Computed values

hydroxylated α-cristobalite SiO₂(101) (single silanols, 4.9 OH/nm²), C atom (in a molecule with no bond to the surface; bonded to H, 2 C and Ru; C-C 1.41 to 1.42 Å, C-Ru 2.22 Å; one of 6 alike) of intact adsorbed (benzene)(1,3-cyclohexadiene)ruthenium, coverage 0.61 per nm²
functional: HSE06 ΔSCF on r²SCAN+rVV10 geometries
remark: not checked against measurements
core-level C 1s binding-energy shift (relative to C bonded to H, 2 C and Ru in gaseous Ru(C6H6)(chd), a mean over 6 such atoms): 0.06 eV